compound	symmetry	case	method	remark	result
MnFe3PtNi3	Imm2	Zn substituting for Ni (site 2 of 3), 16.7% Zn	PBEsol+DMFT	-	largest long-lived d-shell local moment in the paramagnetic state 3.101 μ_B; max. d-shell μ_inst 3.375 μ_B
Ti3Zr2N5	Immm	(010) facet, 4.4 Å film	r²SCAN+SOC	-	calculated band gap 0.0 eV
Pb5SnSeTe3S2	Pm	-	PET-OMat-S (machine-learned potential)	-	vt (polycrystal) 1.375 km s⁻¹; elastic Debye temperature θD 142.4 K
SnLaSe	P4/nmm	V(La)[0], 24-atom cell, from the pure elements	rev-vdW-DF2	doubtful: it includes the strain energy of another functional's geometry	E_form 5.0 eV